Task: estimate the r2SCAN result for Zr_i (q = 0) in ZrWO4 [I4_1/amd] (24 atoms per supercell) (remark: doubtful: a label or description may not fit the structure that was computed).
Answer: DOS within ~0.4 eV of E_F 0.421 states/eV per atom

Q: What does HSE06 give for ordered Zr0.4Ti0.6C (001) [Immm] (film thickness 7.9 Å)?
A: The vacuum work function is 3.4 eV.

Q: What does HSEsol give for TaRu (100) [Cmmm] (film thickness 12.2 Å) (remark: doubtful: it includes the strain energy of another functional's geometry)?
A: The γ_surf is 3.5 J m⁻².

Q: What does r2SCAN give for Sc_Ti (site 1 of 3) in Ti5Ta3C4 [R3m] (sublattice concentration 1/20)?
A: The unit-cell parameter a is 6.125 Å, the c-axis lattice parameter is 15.02 Å, the doped-site bond distance d_avg, averaged over the 3 nearest neighbours is 2.263 Å and the change in average atomic volume is 0.806 %.